First-principles data

SiO$_2$ (amorphous, 4.1 surface OH per nm²), Si atom (in Cl2HSi; bonded to H and 2 Cl, and to O of the surface) of the adsorbed product of the step O-H* + SiHCl3 → O-SiHCl2* + HCl, θ = 0.69 nm⁻² / PBEsol ΔSCF on r²SCAN+rVV10 geometries (remark: not checked against measurements; one small patch, and a learned potential made the glass; the surface is metastable, as it has a lower form; the product may have lower forms) / core-level Si 2p3/2 binding-energy shift (relative to Si bonded to H and 3 Cl in gaseous SiHCl3): -0.53 eV